Computed values

With r2SCAN+rVV10, we obtain for K2ZrSnTe4 [Pbcm] a density of 4.87 g/cm³ and a cohesive energy of 3.66 eV/atom.
Calculations on lanthanum indium oxide [R3c] with r2SCAN meta-GGA yield a density of 7.01 g/cm³, an energy above competing phases of 33 meV/atom and a cohesive energy of 5.74 eV/atom.
With r2SCAN meta-GGA, we obtain for rutile PtO2 [P42/mnm] a density of 11.54 g/cm³, a cohesive energy of 4.37 eV/atom and a states at Fermi level of 0.274 per eV per atom. Measurements on PtO2 (phase not stated) find a density of 10200 kg/m³ (298 K).
Calculations on Ba18Bi11O44(PO4) [P1] with r2SCAN meta-GGA yield a density of 6.64 g/cm³, an energy above competing phases of 78 meV/atom and a cohesive energy of 4.62 eV/atom.
With DFT-LDA, we obtain for GaTh2N2 [P4/nmm] a density of 11.33 g/cm³, an energy above competing phases of 99 meV/atom and a states at Fermi level of 0.37 per eV per atom.
With r2SCANh, we obtain for Sr2FeTiO6 [P4/mmm] a density of 5.40 g/cm³ and an energy above competing phases of 4 meV/atom.
With r2SCAN meta-GGA, we obtain for Co2ZrGe [Fm-3m] a density of 8.52 g/cm³, an energy above competing phases of 87 meV/atom, a cohesive energy of 5.16 eV/atom and a states at Fermi level of 0.18 per eV per atom.
Calculations on U2V2O9(SeO4)2 [P-1] with r2SCAN+rVV10 yield a density of 4.87 g/cm³, an energy above competing phases of 37 meV/atom and a cohesive energy of 5.39 eV/atom.